Calculated properties

compound; symmetry; functional; rms displacement of Zn along c at 298 K [angstrom]; √⟨u_⊥c²⟩ of Zn at 298 K [angstrom]; rms displacement of Pd along c at 298 K [angstrom]; √⟨u_⊥c²⟩ of Pd at 298 K [angstrom]; rms displacement of O along c at 298 K [angstrom]; √⟨u_⊥c²⟩ of O at 298 K [angstrom]
rhombohedral PdZnO₃; R-3; DFT-r2SCAN; 0.090; 0.077; 0.063; 0.056; 0.082; 0.075